Compound & Symmetry & System & lab value & Theory & Remark & Surface energy [J/m2] \\
\hline
rhombohedral Mo4VW8(10-11) surface & R-3m & thickness t = 11.4 Å & - & GAM & doubtful: it includes the strain energy of another functional's geometry & 4.5 \\
A15 W(311) surface & - & thickness t = 3.6 Å & W (bcc, Im-3m): mean surface energy = 2.8 J/m² & CHGNet 0.3.0 (machine-learned potential) & - & 2.8 \\
trigonal Pu2Rh9Ta(0001) surface & P-3m1 & thickness t = 6.8 Å & - & r2SCAN & - & 1.8 \\
hexagonal Al3RhSc3Sn2(10-10) surface & P-62m & thickness t = 6.0 Å & - & HSE06 & doubtful: it includes the strain energy of another functional's geometry & 1.2 \\
half-Heusler AsIrZr(110) surface & - & thickness t = 8.6 Å & - & HSE12s & doubtful: it includes the strain energy of another functional's geometry & 1.9 \\
rhombohedral AlAsSeZn(11-20) surface & R3m & thickness t = 4.0 Å & - & MACE-MPA-0 (machine-learned potential) & - & 0.4 \\
cubic FeMoV2(110) surface & Fm-3m & thickness t = 4.1 Å & - & r2SCAN & - & 2.9 \\
orthorhombic GeO8SiSn2(010) surface & Imm2 & thickness t = 9.7 Å & - & HSEsol & doubtful: it includes the strain energy of another functional's geometry & 1.2 \\